Calculated properties

Calculations on the etch step (*O)2SiF2 + Cl2(g) → (*O)SiClF2 + *OCl (Cl2 breaking the Si-O back bond; once the site has reacted with 1 HF) on amorphous SiO2 slab terminated with OH at an areal density of 4.1 nm⁻² (at the Si that starts bonded to F at 1.57, F at 1.58, O at 1.61 and O at 1.61 Å, whose 1.61 Å bond breaks, 1.45 nm² cell) with HSE06-D3(BJ)//r²SCAN+rVV10 with a ωB97M-V cluster correction (remark: not checked against measurements; one patch of a glass that a learned potential made; one site of one small amorphous model; the surface is metastable, as it has a lower form) yield an adsorption energy before reaction (negative if bound) of -0.34 eV and a reaction energy (from the separated reactants to the product) of 0.96 eV.

Calculations on the reaction GeH3(g) + H* → GeH4(g) (abstraction by a radical) at a surface Si atom on H/Si(110) (1.25 nm² cell) with RPBE//r²SCAN+rVV10 (remark: not checked against measurements) yield an adsorption energy before reaction (negative if bound) of 0.09 eV, a reaction energy (from the separated reactants to the separated products) of -0.28 eV, a reaction energy (from the separated reactants to the adsorbed products, before desorption) of -0.16 eV and a desorption energy of the gaseous product of -0.12 eV.